Calculated properties

We ran PET-MAD-S 1.6+D3(BJ) (machine-learned potential) on Mg3SSe2 (#156) and found that its Voigt–Reuss–Hill shear modulus is 18.13 GPa, its modulus of elasticity (Hill average) is 48.67 GPa, its C11 is 82.21 GPa, its C12 is 38.79 GPa, its C13 is 33.38 GPa and its C33 is 88.20 GPa.